DFT results

- CdZn6S7 [R3m]: DFT-PBEsol (remark: without LO-TO splitting) highest optical phonon frequency at Γ 345 cm-1
- Ta3Mo5 [Amm2]: PET-OMat-S (machine-learned potential) (remark: without LO-TO splitting) highest optical phonon frequency at Γ 241 cm-1
- PbHg4S3Se2 [C2/m]: PET-MAD-S 1.6 (machine-learned potential) (remark: without LO-TO splitting) highest optical phonon frequency at Γ 223 cm-1
- Cd2Au3Si [R-3m]: DFT (LDA) (remark: without LO-TO splitting) highest optical phonon frequency at Γ 367 cm-1
- Cu2CdPbS2Se2 [C2], at the lattice parameters of Cu2CdGeS2Se2: DFT-r2SCAN (remark: without LO-TO splitting) highest optical phonon frequency at Γ 335 cm-1
- NiAs-type NbS, ε_[1-100] = +2%, uniaxial: optB88-vdW (remark: without LO-TO splitting) highest optical phonon frequency at Γ 369 cm-1
- MoCl6 [P-31m], pressurized to 1 GPa: DFT (LDA) (remark: without LO-TO splitting) highest optical phonon frequency at Γ 405 cm-1
- Hf3Se [Cmcm], on the lattice of Ti3Se: DFT-r2SCAN (remark: without LO-TO splitting) highest optical phonon frequency at Γ 306 cm-1